Computed values

HSE06 predicts that In substituting for Ga (site 1 of 3) in monoclinic Ga3Al3AsSb5 (Pm) (1 in 6) (remark: doubtful: it includes the strain energy of another functional's geometry) has an energy of substitution of 0.11 eV.
PBEsol gives rhombohedral SrNiSi2 (R-3m) an E_form of -0.61 eV per atom.